At the WC level, N3 O2 S1 Sc6 (C2/m) shows a density of states within about 0.4 eV of the Fermi energy of 0.290 states/eV per atom.
At the DFT (r2SCAN) level, Ir1 O6 Rh1 Sr1 (P312) (remark: without LO-TO splitting) shows a top zone-centre optical mode of 690 cm-1.
According to hybrid DFT (HSE06), Ir3 Rh3 Ta1 V2 Zn3 (Imm2) has a density of states within about 0.4 eV of the Fermi energy of 0.302 states/eV per atom and a formation energy referenced to the I-4m2 phases of TaIrRhZn and VIrRhZn of 1.446 meV atom⁻¹.
According to DFT (r2SCAN), Cl4 Cs1 Mg1 Rb1 (I4mm) has a formation energy of -2.26 eV atom⁻¹.